DFT results

Crystal  Case  Functional  Wiberg index of the scissile B–O bond to the leaving group  Partial charge on the central B from IAO population analysis [e]  IAO charge q(O) of the leaving atom [e]  Wiberg bond index of the forming B–O bond
the first transition state in the aqueous cleavage of the B-O bond of B(OH)2-OSi(OH)3 (a cluster model of borosilicate glass) by H3PO4  4 further explicit waters, etchant at 1 mol/L, associative path; at this point: B-O forms  ωB97M-V/SMD//B3LYP-D4  0.90  0.92  -0.88  0.28